Calculated properties

| crystal | space group | case | theory | remark | result |
|---|---|---|---|---|---|
| PbGeCTe | - | two-dimensional crystal | DFT (PBE) | - | density of states N(E) averaged over approximately E_F ± 0.2 eV 0.226 states/eV per atom |
| V5CN4 | R-3m | at 6 GPa | DFT (PBEsol) | - | density of states N(E) averaged over approximately E_F ± 0.2 eV 0.709 states/eV per atom |
| AgPbAs | P42/mmc | - | DFT (PBEsol) | - | density of states N(E) averaged over approximately E_F ± 0.2 eV 0.263 states/eV per atom |
| Co3Cu3Sb2 | P-4m2 | - | DFT (r2SCAN) | - | density of states N(E) averaged over approximately E_F ± 0.2 eV 0.453 states/eV per atom; spin polarization around the Fermi energy -36.26 %; largest atomic spin magnetic moment 1.636 Bohr magnetons |
| Co3NiSiPb | P3m1 | -1% uniaxial deformation along [0001] | r²SCAN+rVV10 | - | density of states N(E) averaged over approximately E_F ± 0.2 eV 0.689 states/eV per atom; spin polarization around the Fermi energy -54.61 %; largest atomic spin magnetic moment 1.362 Bohr magnetons |
| Fe5Ni | P-3m1 | - | DFT (PBEsol) | - | density of states N(E) averaged over approximately E_F ± 0.2 eV 1.121 states/eV per atom; spin polarization around the Fermi energy -51.95 %; largest atomic spin magnetic moment 2.530 Bohr magnetons |
| B1 LaSb | - | +1.5% (001) biaxial strain | DFT (PBEsol) | doubtful | density of states N(E) averaged over approximately E_F ± 0.2 eV 0.167 states/eV per atom |
| Zn3P2 | Pn-3m | - | AM05 | - | density of states N(E) averaged over approximately E_F ± 0.2 eV 0.122 states/eV per atom |
| TiMoGe2 | P-6m2 | +0.8% (0001) biaxial strain | DFT (PBE) | - | density of states N(E) averaged over approximately E_F ± 0.2 eV 0.625 states/eV per atom; Fermi velocity averaged over the Fermi surface 3.502 10⁵ m/s; energy difference ΔE with respect to the unstrained lattice 1.036 meV/atom; mean in-plane normal stress in the tension-positive convention 1.205 GPa |
| SbTaP2I2 | P-6m2 | - | PBE+D3(BJ) | - | density of states N(E) averaged over approximately E_F ± 0.2 eV 0.452 states/eV per atom |
| LaIn3 | Pm-3m | - | DFT (r2SCAN) | doubtful | density of states N(E) averaged over approximately E_F ± 0.2 eV 0.548 states/eV per atom; Fermi velocity averaged over the Fermi surface 4.800 10⁵ m/s |
| Ta2CrN3 | P-62m | at 12 GPa | DFT (PBE) | - | density of states N(E) averaged over approximately E_F ± 0.2 eV 0.279 states/eV per atom; spin polarization around the Fermi energy 57.87 %; largest atomic spin magnetic moment 1.300 Bohr magnetons |
| LiFe2CuO6 | R32 | - | DFT (PBE) | not the ground state; doubtful | density of states N(E) averaged over approximately E_F ± 0.2 eV 0.461 states/eV per atom; spin polarization around the Fermi energy -77.54 % |
| Fe3CoB4 | Imm2 | -0.5% uniaxial deformation along [100] | revPBE | - | density of states N(E) averaged over approximately E_F ± 0.2 eV 0.522 states/eV per atom; spin polarization around the Fermi energy -57.59 %; largest atomic spin magnetic moment 1.699 Bohr magnetons |
| Li2TaNbSe6 | P4/m | - | DFT (r2SCAN) | - | density of states N(E) averaged over approximately E_F ± 0.2 eV 0.211 states/eV per atom |
| PdAu3Ag | P3m1 | - | rev-vdW-DF2 | - | density of states N(E) averaged over approximately E_F ± 0.2 eV 0.327 states/eV per atom |
| Mg2PtGa | F-43m | cell parameters taken from Li2PtGa | vdW-DF-cx | - | density of states N(E) averaged over approximately E_F ± 0.2 eV 0.243 states/eV per atom; Fermi velocity averaged over the Fermi surface 10.28 10⁵ m/s |
| Fe6PtCo | P4/mmm | -3% (110) biaxial strain | DFT (PBEsol) | - | density of states N(E) averaged over approximately E_F ± 0.2 eV 0.709 states/eV per atom; spin polarization around the Fermi energy -37.87 %; largest atomic spin magnetic moment 2.649 Bohr magnetons; mean in-plane normal stress in the tension-positive convention -6.725 GPa |
| Mn2Co3Ni3 | P-4m2 | - | DFT (PBEsol) | - | density of states N(E) averaged over approximately E_F ± 0.2 eV 1.391 states/eV per atom; spin polarization around the Fermi energy 29.78 %; largest atomic spin magnetic moment 2.531 Bohr magnetons |
| ZrTa4C5 | C2/m | -1.2% biaxial strain in the (001) plane | DFT (LDA) | - | density of states N(E) averaged over approximately E_F ± 0.2 eV 0.287 states/eV per atom |
| TaVRe2 | P2/m | cell parameters taken from TaNbRe2 | DFT (PBE) | - | density of states N(E) averaged over approximately E_F ± 0.2 eV 0.609 states/eV per atom; Fermi velocity averaged over the Fermi surface 5.051 10⁵ m/s |
| LiRhAl2 | Fm-3m | - | DFT (LDA) | - | density of states N(E) averaged over approximately E_F ± 0.2 eV 0.373 states/eV per atom; Fermi velocity averaged over the Fermi surface 8.076 10⁵ m/s |
| MoP | P-6m2 | - | rSCAN | - | density of states N(E) averaged over approximately E_F ± 0.2 eV 0.385 states/eV per atom; Fermi velocity averaged over the Fermi surface 6.240 10⁵ m/s |
| BaSrTi2Se6 | P4/mmm | - | DFT (LDA) | doubtful | density of states N(E) averaged over approximately E_F ± 0.2 eV 0.363 states/eV per atom |
| VNiP | F-43m | strained +3.6% in shear between [001] and [110] | DFT (LDA) | - | density of states N(E) averaged over approximately E_F ± 0.2 eV 0.888 states/eV per atom; Fermi velocity averaged over the Fermi surface 1.781 10⁵ m/s; spin polarization around the Fermi energy 56.28 %; largest atomic spin magnetic moment 1.423 Bohr magnetons |
| Sn2PbSi5 | Cmm2 | +2% (001) biaxial strain | rSCAN | - | density of states N(E) averaged over approximately E_F ± 0.2 eV 0.038 states/eV per atom |
| Pb2CuWSe6 | I4/m | - | DFT (PBEsol) | - | density of states N(E) averaged over approximately E_F ± 0.2 eV 0.698 states/eV per atom |
| EuGe2 | P6/mmm | +3% (0001) biaxial strain | DFT (LDA) | doubtful | density of states N(E) averaged over approximately E_F ± 0.2 eV 0.856 states/eV per atom; spin polarization around the Fermi energy 53.83 % |
| HfWTi2Si4 | Pm | -1.5% biaxial strain in the (001) plane | DFT (LDA) | - | density of states N(E) averaged over approximately E_F ± 0.2 eV 0.507 states/eV per atom |
| CsLaAl2Ge2 | Pmm2 | - | DFT (PBE) | - | density of states N(E) averaged over approximately E_F ± 0.2 eV 0.610 states/eV per atom |
| KCuWCl6 | F-43m | - | DFT (PBEsol) | - | density of states N(E) averaged over approximately E_F ± 0.2 eV 0.712 states/eV per atom |
| Ru2Pd2GeSi3 | Pm | - | DFT (LDA) | - | density of states N(E) averaged over approximately E_F ± 0.2 eV 0.287 states/eV per atom |